First-principles data

1. NaVO2 (C2/m): PET-OMat-S (machine-learned potential) volume 11.1 Å³/atom
2. HfGeO4 (I41md): r²SCAN lowest optical phonon at the zone centre (negative if imaginary) 68.98 cm⁻¹